Simulation summary

vdW-DF2 gives Mg2Mn2N in P4/mmm (remark: not the ground state) a density of states within about 0.4 eV of the Fermi level of 0.700 states/eV per atom, a spin polarisation near the Fermi level of -28.27 % and a largest spin moment on one atom of 3.683 μB.
AM05 predicts that a Ge atom occupying an Al lattice site (GeAl) in AlInO<sub>3</sub> in No. 194 (1 out of 6) (remark: doubtful: it includes the strain energy of another functional's geometry) has a substitution energy of 4.9 eV.
DFT-PBEsol predicts that Bi<sub>4</sub>HfSrSb<sub>2</sub> in No. 115 has a volume of 28 Å³ per atom.
As measured, undoped SiO2 (phase not stated) has a band gap of 9.0 eV (indirect). HSE06@PBE gives a neutral O-site vacancy (VO) (site 2 of 2) in SiO<sub>2</sub> in No. 182 (36-site supercell) a calculated widest gap near the Fermi level of 6.751 eV and a calculated gap between filled and empty levels of 6.751 eV.
DFT-PBEsol predicts that a (11-20) film of Bi (about 9 Å thick) (remark: doubtful) has a density of states within about 0.2 eV of the Fermi level of 0.283 states/eV per atom.
hybrid DFT (HSE06) gives ordered Si<sub>0.25</sub>Ge<sub>0.75</sub> in No. 44 a calculated band gap of 0.7 eV.
AM05 predicts that the CdAu<sub>2</sub>Ca (110) surface in No. 225 (thickness t = 4.9 Å) (remark: doubtful) has a work function of 2.9 eV.
PBE+D3 gives Se<sub>5</sub>S<sub>4</sub> in No. 1 a calculated band gap of 0.9 eV.
DFT-PBE predicts that Sr4PdPb in Pmn21 has a lattice constant a of 5.344 Å, a lattice constant b of 8.324 Å, a lattice constant c of 10.06 Å, a density of 4.931 g/cm³, a mean distance to the nearest neighbour of 3.250 Å and a shortest distance between two atoms of 3.110 Å.
SCAN predicts that a substitutional Ta impurity (TaHf) in hcp Hf in No. 194 (1 out of 36) has a density of states within about 0.4 eV of the Fermi level of 0.853 states/eV per atom.
DFT-PBE gives a Fe atom occupying a Co lattice site (FeCo) in cubic Laves phase Co<sub>2</sub>Ta (1 out of 16) (remark: doubtful) a net spin moment of the cell of 6.319 μB.
DFT-PBEsol gives PbZrSr<sub>2</sub>O<sub>6</sub> in No. 127 (remark: doubtful) a hole mass (harmonic mean over directions) of 1.999 m_e.
DFT-PBEsol predicts that a slab model of the (010) surface of RuTiO<sub>4</sub> (~13 Å thick ({110} of the parent tetragonal lattice)) has a lattice constant a of 2.938 Å, a lattice constant b of 6.473 Å, a mean distance to the nearest neighbour of 1.902 Å and a height between the outermost atoms of 12.44 Å.
DFT (r2SCAN) predicts that the (100) surface of HfO2 in P42/nmc (8.9 Å film) has an ionization potential of 5.3 eV.
DFT-PBEsol gives Ti<sub>2</sub>SrB<sub>2</sub>O<sub>7</sub> in No. 155 a net magnetic moment of 0.2 μB per atom.
MACE-MPA-0 (machine-learned potential) predicts that a N atom occupying an O lattice site (NO) (site 7 of 8) in ordered Sn<sub>0.5</sub>Si<sub>0.5</sub>O<sub>2</sub> in No. 4 (1 out of 16) (remark: doubtful: it relaxed to a cell whose proportions differ from the given one's by over 8%) has a substitution energy of 4.4 eV.